Computed values

Within r2SCAN+rVV10, a surface Mo atom (bonded to 2 O and 10 Mo, and to C of the adsorbate; 1.1 Å below the adsorbate-free surface's top heavy atom; one of 2 alike) beside intact adsorbed tricarbonyl(2,3-dimethylbutadiene)ruthenium on 0.5 ML O(3-fold hollow)/Mo(110)-(2×1) (at a coverage of 0.89/nm²) (remark: at best metastable, as a reacted form is lower) is found to have a shortest bond length Mo-O of 2.07 Å, a longest bond length Mo-O of 2.09 Å, a shortest bond length Mo-Mo of 2.64 Å, a longest bond length Mo-Mo of 3.22 Å and a bond length Mo-C (to the adsorbate) of 2.17 Å.